Simulation summary

amorphous Te-Si-Ge (33 at.% Si and 32 at.% Ge, balance Te) / r2SCAN+rVV10 (remark: a learned potential made the glass) / electronic dielectric constant: 15.6 / zero-frequency dielectric constant: 22.4
amorphous Ti-doped TeO₂ (22 cation % Ti) / r2SCAN+rVV10 (remark: a learned potential made the glass) / electronic dielectric constant: 4.86 / zero-frequency dielectric constant: 27.8
amorphous HZO (Hf:Zr = 59:41) / r2SCAN+rVV10 (remark: a learned potential made the glass) / electronic dielectric constant: 4.54 / zero-frequency dielectric constant: 21.2
amorphous Nb65La18Bi12Si5 oxide / r2SCAN+rVV10 (remark: a learned potential made the glass) / electronic dielectric constant: 4.49 / zero-frequency dielectric constant: 23.9
amorphous zinc hafnium oxide (Zn₀.₇₆Hf₀.₂₄O₁.₂₄) / r2SCAN+rVV10 (remark: a learned potential made the glass) / electronic dielectric constant: 4.07 / zero-frequency dielectric constant: 15.8
amorphous SiBON (35 at.% Si, 6.7 at.% B, 15.2 at.% O and 43.2 at.% N) / r2SCAN+rVV10 (remark: a learned potential made the glass) / electronic dielectric constant: 3.61 / zero-frequency dielectric constant: 7.10
amorphous Ta52Ba19Ga17Ge12 oxide / r2SCAN+rVV10 (remark: a learned potential made the glass) / electronic dielectric constant: 3.74 / zero-frequency dielectric constant: 15.7
amorphous Se-As-In (26 at.% As and 17 at.% In, balance Se) / r2SCAN+rVV10 (remark: a learned potential made the glass) / electronic dielectric constant: 8.90 / zero-frequency dielectric constant: 19.7
amorphous Se-As-In (35 at.% As and 17 at.% In, balance Se) / r2SCAN+rVV10 (remark: a learned potential made the glass) / electronic dielectric constant: 9.68 / zero-frequency dielectric constant: 17.7
amorphous In₂Ga₂ZnO₇ / r2SCAN+rVV10 (remark: a learned potential made the glass) / electronic dielectric constant: 4.09 / zero-frequency dielectric constant: 15.3
amorphous hafnium lutetium strontium oxide (Hf₀.₈₅Lu₀.₀₉Sr₀.₀₆O₁.₈₉₅) / r2SCAN+rVV10 (remark: a learned potential made the glass) / electronic dielectric constant: 4.23 / zero-frequency dielectric constant: 19.4
amorphous tin gallium oxide (Ga/(Sn+Ga) = 0.31) / r2SCAN+rVV10 (remark: a learned potential made the glass) / electronic dielectric constant: 4.14 / zero-frequency dielectric constant: 14.4
amorphous silicon boron oxide (Si₀.₈₅B₀.₁₅O₁.₉₂₅) / r2SCAN+rVV10 (remark: a learned potential made the glass) / electronic dielectric constant: 2.09 / zero-frequency dielectric constant: 3.58
amorphous germanium niobium silicon oxide (Nb/(Ge+Nb+Si) = 0.32, Si/(Ge+Nb+Si) = 0.24) / r2SCAN+rVV10 (remark: a learned potential made the glass; the cells have voids) / electronic dielectric constant: 2.94 / zero-frequency dielectric constant: 8.05
amorphous Si52B36Sr12 oxide / r2SCAN+rVV10 (remark: a learned potential made the glass) / electronic dielectric constant: 2.28 / zero-frequency dielectric constant: 5.21
amorphous hafnium yttrium oxide (Hf₀.₉Y₀.₁O₁.₉₅) / r2SCAN+rVV10 (remark: a learned potential made the glass) / electronic dielectric constant: 4.47 / zero-frequency dielectric constant: 21.0